First-principles data

pristine molybdenum (110) surface, one impact of a neutral 50 eV Ar atom, impact at 55° to the surface normal on a slab at 0 K, incoming line at perpendicular distances of 1.28 and 1.59 Å from two uppermost Mo atoms, depth positive below the highest host atom and negative above
functional: r2SCAN molecular dynamics
remark: one trajectory, not a mean
kinetic energy of the slab (at 104.7 fs): 1.93 eV
kinetic energy of the slab (at 146.3 fs): 3.01 eV